| formula | space group | method | isotropic Migdal–Eliashberg critical temperature [K] |
|---|---|---|---|
| tetragonal Ir3PTh | I4mm | isotropic Eliashberg theory in PBEsol | 0.6 |